First-principles data

When LaFeRhSi2 (I-4m2, #119) is calculated with r²SCAN, the resistivity–mean free path product along the worst axis is 26.7 ×10⁻¹⁶ Ω m².
We ran r²SCAN on Pd2Zn2In (P4/mbm) and found that its resistivity–mean free path product along the worst axis is 11.3 ×10⁻¹⁶ Ω m².
We ran r²SCAN on Ba3Pd2Ga4 (P-6m2, #187) and found that its resistivity–mean free path product along the worst axis is 96.0 ×10⁻¹⁶ Ω m².
We ran r²SCAN on VW3Mo4 (Pmmm, #47) and found that its resistivity–mean free path product along the worst axis is 8.68 ×10⁻¹⁶ Ω m².
We ran r²SCAN on YNi3Zn2 (Cmmm, #65) and found that its resistivity–mean free path product along the worst axis is 14.8 ×10⁻¹⁶ Ω m².
We ran r²SCAN+U on Na3Ni2PtO6 (C2/m, #12) and found that its resistivity–mean free path product along the worst axis is 56.0 ×10⁻¹⁶ Ω m² and its spin polarisation of the current is 100 %.
When YScMg4 (Immm) is calculated with r²SCAN, the resistivity–mean free path product along the worst axis is 25.9 ×10⁻¹⁶ Ω m².
When TaVCrRu (P4mm, #99) is calculated with r²SCAN, the resistivity–mean free path product along the worst axis is 19.3 ×10⁻¹⁶ Ω m².